Computed values

Task: estimate the r²SCAN+rVV10 result for amorphous Si66Al22B12 oxynitride with 18% N (remark: a learned potential made the glass).
Answer: mass density ρ_m 2.497 g/cm³, Young's modulus 99.5 GPa, average cation coordination number 3.89, mean bond length ⟨d⟩ 1.656 angstrom and energy of formation ΔE_f -2.54 eV atom⁻¹

Q: What does r²SCAN+rVV10 give for a-S-Te-Ge (44 at.% Te and 6 at.% Ge, balance S) (remark: a learned potential made the glass)?
A: The mass density ρ_m is 4.156 g/cm³, the Young's modulus is 15.9 GPa, the mean coordination number ⟨r⟩ is 2.23, the mean bond length ⟨d⟩ is 2.449 angstrom and the energy of formation ΔE_f is 0.0596 eV atom⁻¹.